First-principles data

## surface reaction (CH3)2NNH2(ads) + O(ads) → CH3N(CH2)NH2(ads) + OH(ads) on W(110)
harmonic transition-state theory on optB88-vdW//rev-vdW-DF2 results
remark: the same calculation in rev-vdW-DF2 missed its lab check on barriers
log10 of the forward rate constant in s⁻¹ (200 °C, per site at unit coverages): -2.1
log10 of the forward rate constant in s⁻¹ (300 °C, per site at unit coverages): 0.4
log10 of the forward rate constant in s⁻¹ (400 °C, per site at unit coverages): 2.2
log10 of the backward rate constant in s⁻¹ (300 °C, per site at unit coverages): 5.0

## amorphous Ga2O3, O atom (bonded to 3 Ga; 3.96 Å from the defect) at interstitial H (charge +1; as a hydroxyl; nearest metals Ga at 2.5 Å, Ga at 2.7 Å, Ga at 2.8 Å, Ga at 2.8 Å and Ga at 2.8 Å)
LAK on r2SCAN geometries results
remark: such values missed their lab check; a learned potential made the glass
quadrupole coupling C_Q of ¹⁷O: 4.90 MHz

## α-cristobalite SiO$_{2}$(101) slab terminated by 4.9 single Si–OH groups per nm² of surface, etch step (*CH2)2(*O)SiF + HF(g) → (*CH2)2SiF2 + *OH (HF breaking the Si-O back bond; CH2 in place of two of the site's O neighbours), 1.63 nm² cell
transition-state theory on RPBE//r2SCAN+rVV10 results
remark: r2SCAN+rVV10 missed its lab check on barriers
log10 of the rate of crossing the barrier in s⁻¹ (from the gas at 1 Torr, per free site, 25 °C): -25.5
log10 of the rate of crossing the barrier in s⁻¹ (from the gas at 1 Torr, per free site, 250 °C): -13.6
log10 of the rate of crossing the barrier in s⁻¹ (from the gas at 1 Torr, per free site, 600 °C): -7.2
log10 of the rate constant of crossing the barrier in s⁻¹ (from the adsorbed state, 25 °C): -20.9
log10 of the rate constant of crossing the barrier in s⁻¹ (from the adsorbed state, 250 °C): -6.7
log10 of the rate constant of crossing the barrier in s⁻¹ (from the adsorbed state, 600 °C): 0.8

## gas-phase reaction AlH2Et → AlH3 + C2H4
transition-state theory on PBE0-D3(BJ) results
remark: not checked against measurements; the saddle lies below the separated products
log10 of the high-pressure rate constant in s⁻¹ (200 °C): -0.4
log10 of the high-pressure rate constant in s⁻¹ (300 °C): 1.9
log10 of the high-pressure rate constant in s⁻¹ (400 °C): 3.5

## slab model of the orthorhombic Pca21 ZrO$_{2}$ (011) surface (free-standing, 8 cation layers), polar axis c, with 1 × (Cl⁻ added on the positive face and H⁺ added on the negative face) per 38 Å² cell
r2SCAN on r2SCAN+rVV10 geometries results
remark: not checked against measurements; sensitive to the arrangement of H
vacuum level at the polarization's positive face minus that at its negative face: 2.64 eV

## single Ni-for-Ta substitution 4.2 Å under the terminating Si plane of TaSi$_{2}$(10$\bar{1}$2)
rev-vdW-DF2 results
height of Ni above the clean surface's top atoms: -4.24 Å
displacement of Ni from the lattice site: 0.22 Å
distance from Ni to the nearest Si: 2.51 Å
Bader charge of Ni: -0.14 e
largest displacement of a host atom: 0.14 Å

## tungsten-doped R3m InGaZnO$_{4}$ with a dopant concentration of 1.4×10²¹ cm⁻³ (11.1% of the gallium sites), crystal with Ga and Zn in separate layers, periodic array of neutral dopants, at the undoped r2SCAN lattice, site symmetry m, no spin-orbit coupling
TASK on r2SCAN geometries results
remark: not checked against measurements; another form is close in energy, and other methods may prefer it
mean energy of the lowest majority-spin W d level in the conduction band (above the valence band edge): 3.98 eV
bottom of the lowest majority-spin W d level in the conduction band (above the valence band edge): 3.93 eV
top of the lowest majority-spin W d level in the conduction band (above the valence band edge): 3.99 eV
filling of the lowest majority-spin W d level in the conduction band: 0.0 %
share on W of the lowest majority-spin W d level in the conduction band: 60 %

## the reaction Ru(EtCp)(dmpd)* → Ru(cyclo[C(CHCH3)CHCHCHCH])(dmpd)* + H* on Ru(0001) precovered with 0.6 (EtCp) per nm², 1.59 nm² cell, dmpd: 2,4-dimethylpentadienyl
harmonic transition-state theory on RPBE//rev-vdW-DF2 results
remark: may be too fast, as any rise to the separated fragments isn't counted; the reactant is unbound in this method, so this means little
log10 of the forward rate constant in s⁻¹ (200 °C): 4.7
log10 of the forward rate constant in s⁻¹ (300 °C): 6.2
log10 of the forward rate constant in s⁻¹ (400 °C): 7.3

## trigonal Pt$_{2}$Al$_{3}$ (P$\bar{3}$m1, #164), substitutional Pt on the Al sublattice paired with a single Al vacancy
RPBE results
remark: the same calculation in r2SCAN missed its lab check on diffusion in compounds; its lowest form is 2 × Al vacancy plus Pt interstitial
migration barrier (in the basal plane): 1.14 eV
activation energy of diffusion, formation plus migration (in the basal plane, stoichiometric crystal at 300 °C): 4.80 eV
migration barrier counted from the lowest metastable state on its path (in the basal plane): 1.00 eV
saddle-point energy relative to the unreconstructed defect (in the basal plane): 0.91 eV

## C(CH$_{3}$)CHC(CH$_{3}$)OSiO ring adsorbed on Rh(111)
r2SCAN+rVV10//rev-vdW-DF2 results
remark: the same calculation in rev-vdW-DF2 missed its lab check; the slab's lower magnetic state isn't used
formation energy (against CH4(g), H2O(g), SiH4(g) and H2(g)): 2.62 eV

## a-SiBCN containing 8 at.% H (Si$_{28}$B$_{24}$N$_{54}$C$_{8}$H$_{10}$ cell), one H2 molecule, at one cell's lowest site, centred 2.39 Å from the nearest atom of the undisturbed glass, closest contact H to H 2.31 Å, at rest
r2SCAN+rVV10 results
remark: the glass is a bond-switching model; for the intact gas, which may also react with the glass
harmonic wavenumber of the guest with the glass held still (highest mode): 4300 cm-1
harmonic wavenumber of the guest with the glass held still (2nd highest mode): 390 cm-1
harmonic wavenumber of the guest with the glass held still (3rd highest mode): 340 cm-1
harmonic wavenumber of the guest with the glass held still (4th highest mode): 210 cm-1
harmonic wavenumber of the guest with the glass held still (5th highest mode): 170 cm-1
harmonic wavenumber of the guest with the glass held still (6th highest mode): 130 cm-1

## Mo(CO)4* dissociation to Mo(CO)3* and CO* on the silicon-terminated hexagonal MoSi2(10-11) surface
RPBE//rev-vdW-DF2 results
activation barrier from the adsorbed reactant: 0.11 eV

## gas-phase reaction SiCl3(NHEt) → SiHCl3 + HN=CHMe
transition-state theory on ωB97M(2)//PBE0-D3(BJ) results
remark: not checked against measurements
log10 of the high-pressure rate constant in s⁻¹ (200 °C): -21.0
log10 of the high-pressure rate constant in s⁻¹ (300 °C): -15.1
log10 of the high-pressure rate constant in s⁻¹ (400 °C): -10.9

## gaseous GeH3(OiPr)⁺, doublet, cation of: isopropoxygermane
ωB97X-D3(BJ) results
Hirshfeld charge on the Ge atom: 0.51 e
Hirshfeld charge on each lone H on the central Ge: -0.01 e
Hirshfeld charge on the isopropoxo ligand: 0.50 e
Hirshfeld spin population on the Ge atom: 0.02
Hirshfeld spin population on each lone H on the central Ge: 0.02
Hirshfeld spin population on the isopropoxo ligand: 0.95

## the gas-phase dissociative ionization e⁻ + Co(NMe2)2 → Co(NMe2)⁺ + NMe2 + 2 e⁻
B2GP-PLYP-D3(BJ)//ωB97X-D3(BJ) results
remark: not checked against measurements
thermochemical threshold energy at 0 K: 9.40 eV

## cubic Ta (Im$\bar{3}$m, #229), suspended (100)-oriented film, 1.82 nm in thickness,, 11 atomic layers
RPBE on rescaled r2SCAN geometries results
remark: not checked against measurements
excess energy over the bulk crystal (0 K): 0.295 eV/atom
excess energy per nominal surface area (0 K): 2.33 J/m²

## hydroxylated anatase TiO$_{2}$(001) at a terminal OH coverage of 4.7 nm⁻², surface Ti atom (bonded to 6 O; 1.4 Å below the adsorbate-free surface's top heavy atom) beside the adsorbed product of the step O-Ti(OiPr)3* + H2O → O-Ti(OH)(OiPr)2* + iPrOH (earlier: Ti(OiPr)4 binds at O-H and loses OiPr as iPrOH), coverage 0.78 per nm²
r2SCAN ΔSCF on r2SCAN+rVV10 geometries results
remark: its lab check passed, but had no case like this; the real surface's full reconstruction is left out; its calibration, in a metal, may not carry over; the product may have lower forms; less sure for a transition metal in a compound
core-level Ti 2p3/2 binding energy (from the vacuum level of the adsorbate-free surface, calibrated to one measured line): 463.18 eV

## bond scission in SiClF* yielding SiCl* + F* on TiSi$_{2}$(111) (Strukturbericht C54, Si-terminated, 17.6 preadsorbed Si* per nm²), 1.36 nm² cell
harmonic transition-state theory on optB88-vdW//rev-vdW-DF2 results
remark: the same calculation in rev-vdW-DF2 missed its lab check on clean surfaces' barriers; the surface itself rearranges; the layer rearranges into a lower form than its reference; the layer has a lower arrangement that the search missed; the search may have missed a lower arrangement of the layer
log10 of the forward rate constant in s⁻¹ (200 °C): 0.8
log10 of the forward rate constant in s⁻¹ (300 °C): 2.9
log10 of the forward rate constant in s⁻¹ (400 °C): 4.4

## cassiterite (SnO$_{2}$), V$_{\mathrm{O}}$, in its lowest form at each charge
HSE06 results
remark: the supercell may bias an open shell's anisotropy; not checked against measurements
lowest principal value of the elastic dipole (positive if it expands the crystal) (charge +1, Fermi level at the valence band top): -1.0 eV
middle principal value of the elastic dipole (positive if it expands the crystal) (charge +1, Fermi level at the valence band top): 3.7 eV
highest principal value of the elastic dipole (positive if it expands the crystal) (charge +1, Fermi level at the valence band top): 5.0 eV

## InGaZnO$_{4}$ in a low-density amorphous state at 4.75 g/cm³, O atom (bonded to 2 In, 1 Ga and 1 Zn; to 1 In, 1 Ga and 1 Zn without the defect; 3.83 Å from the defect) at interstitial H (charge +1; as a hydroxyl; nearest metals Ga at 2.5 Å, Ga at 2.7 Å, In at 2.8 Å, Ga at 3.3 Å and Ga at 3.9 Å)
HSE06 on r2SCAN geometries results
remark: such values missed their lab check; a learned potential made the glass; includes a lasting rearrangement of the glass
quadrupole coupling C_Q of ¹⁷O: -3.10 MHz

## clean TiN(100) surface, C6H6 adsorbed, 1.16 nm² cell, gas at 10 Pa
transition-state theory on optB88-vdW//r2SCAN+rVV10 results
remark: not checked against measurements
log10 of the equilibrium fractional coverage by the intact molecule, ignoring reactions (250 °C): -4.4

## aqueous reaction HF + H8F2O5Si5 (SMILES F[Si]1(F)O[SiH2]O[SiH2]O[SiH2]O[SiH2]O1) → SiF3(OSiH2OSiH2OSiH2OSiH2OH), undissociated molecules at 1 mol/L in pure water, no explicit solvent
ωB97M-V/SMD//B3LYP-D4 results
remark: checked against only a few measurements; the continuum hydrates HF too weakly
Gibbs energy of reaction at 25 °C: 4.1 kJ/mol
electronic energy of reaction: -32.6 kJ/mol

## Lu-doped wurtzite Al$_{0.83}$Sc$_{0.17}$N with Lu on 16.7% of cation sites, stress-free, one quasi-random Al32Sc8Lu8N48 cell, single domain
PBEsol results
remark: not checked against measurements
elastic constant C11: 278 GPa
elastic constant C12: 143 GPa
elastic constant C13: 128 GPa
elastic constant C33: 201 GPa
elastic constant C44: 90 GPa

## stack of monoclinic HfO2(010) between Pt(111) electrodes, interface 1
HSE06 results
remark: one small model of the interface; run without spin; this method failed its lab check on electron barriers
hole barrier from the Fermi level to the oxide's VBM: 2.94 eV